Calculated properties

PdAsS in No. 198 / r2SCAN+rVV10 / total magnetic moment per atom 0.0 μ_B/atom